HSE gives the vacancy–vacancy complex (V_O–V_O) in low quartz (SiO2) (charge +1, spin 1/2, about C1 symmetry, nucleus: O with 2 Si at 1.61 to 1.62 Å, 3.41 Å from the atom with the most spin) (remark: this charge is never the stable one) a p-orbital spin population in the atom's PAW sphere of 0.005 electrons.